{"compound": "monoclinic ReCl2F6", "space_group": "Pc", "method": "r2SCAN+rVV10", "distance between the nearest rhenium and fluorine atoms [angstrom]": 1.83, "dNN(Cl–Cl) [angstrom]": 2.00}